DFT results

compound & space group & case & functional & result & measured \\
\hline
tetragonal W$_{2}$Ti & I4/mmm, #139 & - & r2SCAN meta-GGA & average volume per atom 15.9 Å^3/atom & - \\
orthorhombic ScSbO$_{3}$ & Pnma, #62 & - & r2SCAN meta-GGA & calculated minimum direct energy gap 2.72 eV & - \\
orthorhombic BeTm$_{2}$B$_{3}$C$_{2}$ & Pmc2$_{1}$, #26 & - & fully quasi-harmonic phonons in HSE06 (with r²SCAN's k-mesh correction) & average linear thermal expansion coefficient at 300 K (HSE06, full QHA) 6.6 ×10⁻⁶ K⁻¹ & - \\
rhombohedral HfCu$_{3}$Te$_{3}$I & R3m, #160 & - & r²SCAN+rVV10 & mass per unit volume 6.76 g/cm³; decomposition energy (negative if stable) 68 meV per atom; cohesion energy 3.92 eV/atom & - \\
SrMg2Sb2 & P-3m1 & (01-11) surface & r2SCAN meta-GGA & surface energy per unit area 0.44 J m-2 & - \\
irarsite (IrAsS) & P2$_{1}$3, #198 & - & r²SCAN+rVV10 & compression modulus 188 GPa & - \\
jadeite (AlNaSi$_{2}$O$_{6}$) & - & temperature: 300 & Boltzmann equation in PET-MAD, on a structure that the potential relaxed and DFT didn't & phonon mean-free-path at a normalised accumulated thermal conductivity of 0.5 at 300 K (Peierls–Boltzmann equation, ML interatomic potential) 29.9 nm; κ$_{L}$ along a at 300 K (MLIP, BTE) 6.87 W/(m·K); κ$_{lat}$ along the b axis at 300 K from the phonon Boltzmann equation with a machine-learned potential 7.08 W/(m·K); c-axis lattice thermal conductivity at 300 K from the Boltzmann transport equation with a machine-learned potential 11.01 W/(m·K) & thermal conductivity 6.661 W/(m K) (jadeite), thermal conductivity 5.62 W/(m K) (jadeite, 298 K) \\
tetragonal magnesium germanium diphosphide & I-42d, #122 & (001) surface plane & r2SCAN meta-GGA & surface energy per unit area 0.96 J m-2 & - \\